We ran r2SCAN on Ca3BiO3Cl3 (Pnma, orthorhombic) and found that its energy above hull is 0.0 meV/atom, its cohesive energy is 4.70 eV/atom, its density is 4.03 g/cm³ and its formation energy with spin-orbit coupling is -2.568 eV/atom.
When NbIrSi (P2_1/m, monoclinic) is calculated with r2SCAN, the states at Fermi level with spin-orbit coupling is 0.38 per eV per atom and the cohesive energy with spin-orbit coupling is 6.67 eV/atom.
We ran r2SCAN on Y2IrSn (P2_1/m, monoclinic) and found that its colour CIELAB (L*) is 74, its colour CIELAB (a*) is 2, its colour CIELAB (b*) is 6 and its colour CIELAB (C*) is 7.
When ZrTi5N6 (C2/m, monoclinic) is calculated with r2SCAN, the mean Bader basin volume (Zr) is 10.4 Å³, the mean Bader basin volume (Ti) is 7.9 Å³ and the mean Bader basin volume (N) is 11.6 Å³.
When Sc2Pt2Si3 (Cmcm) is calculated with r2SCAN, the volume is 16 Å³ per atom.
We ran r2SCAN+rVV10 on C6H3Li2N3O7 (P21) and found that its electron mass (at 23° from a) is 2.2 m_e and its electron mass (at 11° from [101]) is 4.8 m_e.
We ran r2SCAN on Sc4RuAl (F-43m, cubic) and found that its wavelength (dip in reflectance) is 670 nm and its reflectance (dip in reflectance) is 53 %.
When Ca2IrSb2 (C2/m, monoclinic) is calculated with r2SCAN+rVV10, the mean Bader charge (Ca) is 1.38 e, the mean Bader charge (Ir) is -1.51 e and the mean Bader charge (Sb) is -0.63 e.
We ran r2SCAN+U on CeSc3(BO3)4 (R32) and found that its magnetic moment is 0.1 μB per atom.
When LaFeCoGe2 (I-4m2) is calculated with r2SCAN, the magnetic moment is 0.0 μB per atom.
When BaV2O4(SeO3)2·H2O (P2_1/c, monoclinic) is calculated with r2SCAN, the nearest neighbours (H–O) is 0.97 Å, the nearest neighbours (V–O) is 1.60 Å, the nearest neighbours (Se–O) is 1.66 Å and the nearest neighbours (Ba–O) is 2.73 Å.
We ran r2SCAN on Fe3C (P6322) and found that its mean Bader basin volume (Fe) is 10.6 Å³ and its mean Bader basin volume (C) is 8.9 Å³.
We ran r2SCAN on Er3BeCrS7 (P6_3, hexagonal) and found that its quadrupole coupling size (Cr) is 3.97 MHz and its highest NQR line (Cr) is 1.98 MHz.
We ran r2SCAN on scheelite-type LiYMo2O8 (I-4, tetragonal) and found that its nearest neighbours (Mo–O) is 1.78 Å, its nearest neighbours (Y–O) is 2.35 Å and its nearest neighbours (Li–O) is 2.39 Å.
We ran r2SCAN+rVV10 on Li4IBrCl2 (Pmn2_1, orthorhombic) and found that its electron effective mass is 0.45 electron masses.
We ran r2SCAN on Li2Mg2RuPdSn2 (P-4m2, tetragonal) and found that its quadrupole coupling size (Ru) is 7.32 MHz, its highest NQR line (Ru) is 2.20 MHz, its field gradient Vzz (Pd) is 0.82 ×10²¹ V/m², its field gradient's asymmetry (Pd) is 0.00, its quadrupole coupling size (Pd) is 13.1 MHz and its highest NQR line (Pd) is 3.92 MHz.
We ran r2SCAN on Zr2Sn3 (C2/m, monoclinic) and found that its reflectance (450 nm) is 57 %, its reflectance (550 nm) is 57 %, its reflectance (633 nm) is 57 % and its reflectance (650 nm) is 57 %.
We ran r2SCAN on K2Ca(SO4)2·H2O (P2_1/m, monoclinic) and found that its gap slope with pressure is 147 meV/GPa, its calculated gap slope with log volume is -5.58 eV, its calculated least direct gap slope with log volume is -5.58 eV and its hydrostatic bulk modulus is 38.0 GPa.
We ran r2SCAN+U on MgMn4O8 (Pc, monoclinic) and found that its magnetisation is 0.24 T.
When C7H5LaO7S (P-1, triclinic) is calculated with r2SCAN+rVV10, the field gradient Vzz (La) is -7.43 ×10²¹ V/m², the field gradient's asymmetry (La) is 0.62, the quadrupole coupling size (La) is 37.0 MHz, the highest NQR line (La) is 7.61 MHz, the field gradient Vzz (S) is -3.87 ×10²¹ V/m² and the field gradient's asymmetry (S) is 0.39.
We ran HSE06 on TlAuUS3 (Cmcm, orthorhombic) and found that its calculated band gap is 1.6 eV.
We ran r2SCAN on Ag6Al (C2/m, monoclinic) and found that its volume is 17 Å³ per atom.
When BaNiSb2 (Fmm2, orthorhombic) is calculated with r2SCAN+rVV10, the permittivity at 633 nm (ε1) is -3.3 and the permittivity at 633 nm (ε2) is 13.
When CaTeSe2 (P4/mmm) is calculated with r2SCAN+rVV10, the daylight through a 10 nm film is 69 %, the width of hyperbolic range is 0.00 eV and the mean interband ε2 from 800 to 2500 nm is 5.0.
When La3Ni4P4 (Immm, orthorhombic) is calculated with r2SCAN, the electrons per atom (filled shells, La 5d) is 2.3, the electrons per atom (filled shells, La 4f) is 0.2, the band centre from the Fermi level (filled shells, La 4f) is -2.13 eV, the electrons per atom (filled shells, Ni 3d) is 8.9, the band centre from the Fermi level (filled shells, Ni 3d) is -2.00 eV and the electrons per atom (filled shells, P 3p) is 3.7.
We ran r2SCAN+rVV10 on CuAs2Se (P3m1, trigonal) and found that its elastic constant (C11) is 104 GPa, its elastic constant (C12) is 37.4 GPa, its elastic constant (C13) is 32.1 GPa, its elastic constant (C33) is 71.9 GPa, its elastic constant (C44) is 22.6 GPa and its elastic constant (C14) is -8.7 GPa.
We ran r2SCAN+rVV10 on Li2PbBiCl8 (P2/m) and found that its calculated band gap is 0.0 eV.
We ran r2SCAN on ScRhPdSb (F-43m, cubic) and found that its shear modulus is 20.6 GPa, its Young's modulus is 59.1 GPa, its Poisson ratio is 0.43, its density is 9.14 g/cm³, its hydrostatic bulk modulus is 147 GPa and its universal anisotropy index is 18.
When Rb3ScS3 (C2/m, monoclinic) is calculated with r2SCAN+rVV10, the formation energy is -1.7 eV per atom.
We ran r2SCAN on YMg2Au8 (C2/m, monoclinic) and found that its colour CIELAB (L*) is 87, its colour CIELAB (a*) is -2, its colour CIELAB (b*) is 8 and its colour CIELAB (C*) is 8.
We ran r2SCAN on Ni14RhGa (Amm2, orthorhombic) and found that its volume is 11 Å³ per atom.
When Cs3NaZn2Cl8 (P-3m1, trigonal) is calculated with r2SCAN+rVV10, the calculated least direct gap is 5.27 eV.